Computed values

compound & case & method & remark & result \\
\hline
Si(001)-(2×1):H surface with SB steps of the nonrebonded type, bare only at the reaction site & reaction SiH2CH3* + H* → SiH2* + CH4(g) (elimination from an adsorbed fragment; the group's CH3 leaves with the other site's H) at two neighbouring atoms of a step's edge (Si-SiH2CH3 and Si-H), 4.73 nm² cell & transition-state theory on r2SCAN+rVV10 & not checked against measurements & log10(k/s⁻¹) at 400 °C -8.9; log10(k/s⁻¹) at 600 °C -3.9; log10(k/s⁻¹) at 800 °C -0.8; log10(k/s⁻¹) at 1000 °C 1.3 \\
β-Si3N4(0001) with 6.0 NH2 and 6.0 NH per nm² & reaction N-H* + InMe3 → N-InMe2* + CH4 (first ligand exchange), 1.50 nm² cell & transition-state theory on rev-vdW-DF2//r2SCAN+rVV10 & r2SCAN+rVV10 missed its lab check on barriers & log10(k/s⁻¹) from the adsorbed state at 300 °C 2.9; log10(k/s⁻¹) from the adsorbed state at 400 °C 4.4 \\
H-terminated Si$_{0.5}$Ge$_{0.5}$(100)-(2×1) with one H per dimer atom & reaction Si-H* + Hf(NEtMe)4 → Si-Hf(NEtMe)3* + HNEtMe (ligand exchange on a hydrogen-ended surface), 1.22 nm² cell & transition-state theory on ωB97M-V//r2SCAN+rVV10 & not checked against measurements; a lower path may exist; one random arrangement of the alloy; the products lie above the transition state & log10(k/s⁻¹) from the adsorbed state at 100 °C 1.6; log10(k/s⁻¹) from the adsorbed state at 200 °C 3.9; log10(k/s⁻¹) from the adsorbed state at 300 °C 5.4; log10(k/s⁻¹) from the adsorbed state at 400 °C 6.5 \\
OH-terminated amorphous HfO$_{2}$ (6.7 OH/nm²) & reaction O-H* + AlCl3 → O-AlCl2* + HCl (first ligand exchange), 1.19 nm² cell & transition-state theory on r2SCAN+rVV10 & this method missed its lab check on barriers; a higher saddle may lie on the way; a more strongly bound state lies off this path; one patch of a glass that a learned potential made; the products lie above the transition state & log10(k/s⁻¹) from the adsorbed state at 100 °C 1.3; log10(k/s⁻¹) from the adsorbed state at 200 °C 3.6; log10(k/s⁻¹) from the adsorbed state at 300 °C 5.2; log10(k/s⁻¹) from the adsorbed state at 400 °C 6.2 \\
hydroxylated ZrO$_{2}$ (monoclinic) (-111), 4.5 bridging OH/nm^2 & reaction O-H* + SiH(NMe2)3 → O-SiH(NMe2)2* + HNMe2 (first ligand exchange), 1.33 nm² cell & transition-state theory on rev-vdW-DF2//r2SCAN+rVV10 & r2SCAN+rVV10 missed its lab check on barriers; a more strongly bound state lies off this path & log10(k/s⁻¹) from the adsorbed state at 100 °C 4.2; log10(k/s⁻¹) from the adsorbed state at 200 °C 5.9; log10(k/s⁻¹) from the adsorbed state at 300 °C 7.0; log10(k/s⁻¹) from the adsorbed state at 400 °C 7.8 \\
clean silicon (001) surface with a 2×1 reconstruction & reaction Sb (second layer) + Si (top layer) → Sb (top layer) + Si (second layer) (direct exchange between the top two layers; the two bonded atoms swap places directly, with no adatom or vacancy to help), 2.36 nm² cell & transition-state theory on rev-vdW-DF2//r2SCAN+rVV10 & not checked against measurements; a bare dimer is flat rather than buckled in some state; its electronic state is in doubt & log10(k/s⁻¹) at 400 °C 8.0; log10(k/s⁻¹) at 600 °C 9.2; log10(k/s⁻¹) at 800 °C 10.0; log10(k/s⁻¹) at 1000 °C 10.5 \\
α-cristobalite SiO$_{2}$(101) with 4.9 single Si-OH groups per nm² & reaction O-Hf(C5H5)(NMe2)2* + O3 → O-Hf(NMe2)2(C5H5O3)* (oxidant's insertion; following O-H* + HfCp(NMe2)3 → O-Hf(C5H5)(NMe2)2* + HNMe2; the grafted Hf is bonded to one O of the surface), 1.63 nm² cell & transition-state theory on HSE06-D3(BJ)//r2SCAN+rVV10 & not checked against measurements; a lower path may exist; a spin crossing wasn't calculated; an electron probably moves on adsorption; its electronic state is in doubt; one determinant describes ozone poorly; the surface has already gained unpaired spins & log10(k/s⁻¹) from the adsorbed state at 100 °C 3.1; log10(k/s⁻¹) from the adsorbed state at 200 °C 4.9; log10(k/s⁻¹) from the adsorbed state at 300 °C 6.0; log10(k/s⁻¹) from the adsorbed state at 400 °C 6.8 \\
(0001)-oriented α-Al$_{2}$O$_{3}$ with a hydroxylated surface, 15.3 bridge-bonded OH per nm² & reaction O-Hf(NEtMe)3* + H2O → O-Hf(NEtMe)2(OH)* + HNEtMe (co-reactant's ligand exchange; following O-H* + Hf(NEtMe)4 → O-Hf(NEtMe)3* + HNEtMe; the grafted Hf is bonded to one O and two OH of the surface), 1.37 nm² cell & transition-state theory on rev-vdW-DF2//r2SCAN+rVV10 & r2SCAN+rVV10 missed its lab check on barriers & log10(k/s⁻¹) from the adsorbed state at 300 °C 6.3; log10(k/s⁻¹) from the adsorbed state at 400 °C 7.3 \\
Ru(0001) with 6.0 Cl/nm² on the terrace & etch step *RuOCl2 + *Cl → RuOCl3(g) (the Ru is an adatom, and takes Cl from the terrace), 1.01 nm² cell & transition-state theory on rev-vdW-DF2//r2SCAN+rVV10 & not checked against measurements; a structure isn't fully relaxed; its electronic state is in doubt; the products lie above the transition state & log10(k/s⁻¹) for barrier crossing at 25 °C 9.7; log10(k/s⁻¹) for barrier crossing at 250 °C 11.0; log10(k/s⁻¹) for barrier crossing at 600 °C 11.7 \\
otherwise clean Ge(111)2×2 with adatoms & reaction Cl* + H* → HCl(g) (recombinative desorption) at an adatom and the nearest rest atom (Ge-Cl and Ge-H), 1.66 nm² cell & transition-state theory on HSE06-D3(BJ)//r2SCAN+rVV10 & r2SCAN+rVV10 missed its lab check on barriers; the products lie above the transition state & log10(k/s⁻¹) at 300 °C 1.9; log10(k/s⁻¹) at 400 °C 3.6; log10(k/s⁻¹) at 500 °C 4.9 \\
Cu(111) with 1.1 Cl per nm² on its terrace & etch step *CuCl + *Cl → CuCl2(g) (the Cu is an adatom, and takes Cl from the terrace), 0.88 nm² cell & transition-state theory on r2SCAN+rVV10 & not checked against measurements; a higher saddle may lie on the way; the products lie above the transition state; the saddle may be that of another motion & log10(k/s⁻¹) for barrier crossing at 25 °C 9.4; log10(k/s⁻¹) for barrier crossing at 250 °C 10.7; log10(k/s⁻¹) for barrier crossing at 600 °C 11.5 \\
H-covered AlN(0001) & reaction GaH(g) + H* → GaH2* (insertion in a surface bond) at a surface Al atom, H on three top atoms in four, 1.00 nm² cell & transition-state theory on RPBE//r2SCAN+rVV10 & not checked against measurements & log10(k/s⁻¹) from the adsorbed state at 1100 °C 9.0; log10(k/s⁻¹) from the adsorbed state at 1350 °C 9.6; log10(k/s⁻¹) from the adsorbed state at 1600 °C 10.2 \\